Simulation summary

| Compound | Case | Method | Remark | Al 2p3/2 CLS relative to the substrate component [eV] |
|---|---|---|---|---|
| non-crystalline Al₂O₃ carrying 7.2 fluorine atoms per nm² of surface | surface Al atom (bonded to F and 3 O; 1.6 Å below the adsorbate-free surface's top heavy atom) beside intact adsorbed AlCl3, coverage 0.90 × 10¹⁴ cm⁻² | PBEsol ΔSCF on r2SCAN+rVV10 geometries | its lab check passed, but had no case like this; one small patch, and a learned potential made the glass; the surface is metastable, as it has a lower form; a bond of the surface opens | -0.17 |